We ran HSE06+D3 on In3Ga5Se5S3 [P3m1] and found that its calculated electronic band gap is 1.73 eV.
When C6H8FNO2 [P41] is calculated with DFT-LDA, the calculated electronic band gap is 5.07 eV.
When Na2TlInBr4 [P2/m] (P2/m order with 46% unlike pairs) is calculated with HSE06 hybrid DFT, the calculated electronic band gap is 3.18 eV.
When MgV2O2F8 [C2/m] (-1% biaxial strain in the (001) plane) is calculated with HSE06+D3, the calculated electronic band gap is 5.49 eV.
When Hf2Zn3Si [Fmmm] is calculated with HSE06 hybrid DFT, the calculated electronic band gap is 0.00 eV.
When C4Cl4S3 [P-1] is calculated with B3PW91, the calculated electronic band gap is 3.57 eV.
When LaYAl2O6 [R32] is calculated with GW (G0W0 from PBE), the calculated electronic band gap is 6.89 eV.
When SnW3Se5Te3 [P3m1] is calculated with HSE06 hybrid DFT, the calculated electronic band gap is 0.00 eV.
We ran DSH on MgCd2HgTe4 [P3m1] (P3m1 order with 40% unlike pairs) and found that its calculated electronic band gap is 1.20 eV.
When CsInMo2O8 [P-3m1] (-1.2% uniaxial strain along [11-20]) is calculated with HSE06 hybrid DFT, the calculated electronic band gap is 5.80 eV.
We ran DFT (PBEsol) on Sc4RhCu2Pb [R-3m] and found that its calculated electronic band gap is 0.00 eV.
We ran HSE06 hybrid DFT on Ta2N [P-31m] (-0.75% biaxial strain in the (0001) plane) and found that its calculated electronic band gap is 0.00 eV. Experiment gives unstrained Ta2N (phase not stated) a band gap of 0 eV (metallic, no gap).
When Ta2SnO6 [C2/c] (-3% biaxial strain in the (010) plane) is calculated with DD-RSH-CAM, the calculated electronic band gap is 3.33 eV.
We ran HSE06 hybrid DFT on Rb4CdZnSn2 [C2/m] and found that its calculated electronic band gap is 0.67 eV.
When Ag4TeO4S [P2_13] (at 20 GPa) is calculated with HSE06 hybrid DFT, the calculated electronic band gap is 2.35 eV.
When YScIn2N4 [I-4m2] is calculated with r2SCANh, the calculated electronic band gap is 2.23 eV.